First-principles data

Calculations on the Sc$_{Ga}$–Zn$_{Ga}$ complex in GaN (charge 0, spin 1/2, about Cs symmetry, nucleus: Ga with 4 N at 1.94 to 1.95 Å, 4.43 Å from the atom with the most spin, mean of 2 alike) with PBEsol on HSE06 geometries (remark: the isotropic part lacks core polarization) yield an isotropic hyperfine parameter a(⁶⁹Ga) of -9.35 MHz and an anisotropic part (A∥ − a$_{iso}$)/2 of the ⁶⁹Ga hyperfine interaction of 0.68 MHz.